Calculated properties

## reaction CH$_2$CC* + O* → CHCC* + OH* on the Ru(10$\bar{1}$1) surface
harmonic transition-state theory on r2SCAN+rVV10//rev-vdW-DF2 results
remark: the same calculation in rev-vdW-DF2 missed its lab check on barriers
base-10 logarithm of the per-site forward rate constant in s⁻¹ at 200 °C and unit coverages: -3.7
base-10 logarithm of the per-site forward rate constant in s⁻¹ at 300 °C and unit coverages: -0.7
base-10 logarithm of the per-site forward rate constant in s⁻¹ at 400 °C and unit coverages: 1.4
base-10 logarithm of the per-site reverse rate constant in s⁻¹ at 300 °C and unit coverages: 1.1

## the reaction Mo((CH3)3CN)(N(CH3)2)2* → Mo((CH3)3CN)(N(CH3)2)* + N(CH3)2* on Mo(111)
harmonic transition-state theory on r2SCAN+rVV10//rev-vdW-DF2 results
remark: the same calculation in rev-vdW-DF2 missed its lab check on barriers
log10 k$_{fwd}$ (s⁻¹) at 200 °C: 12.3
log10 k$_{fwd}$ (s⁻¹) at 300 °C: 12.3
log10 k$_{fwd}$ (s⁻¹) at 400 °C: 12.4
base-10 logarithm of the per-site reverse rate constant in s⁻¹ at 300 °C and unit coverages: 3.6